[LAK on r2SCAN geometries] amorphous InGaZnO4 of low density (5.53 g/cm³), Ga atom (bonded to 4 O; 3.60 Å from the defect) at an O vacancy holding one H (charge +1; as H on metal; the missing O was bonded to 1 In, 1 Ga and 2 Zn; nearest metals Ga at 1.9 Å, Zn at 2.0 Å, In at 2.3 Å, Zn at 2.6 Å and Ga at 3.5 Å) (remark: such values missed their lab check; a learned potential made the glass): C_Q(⁷¹Ga) = 14.7 MHz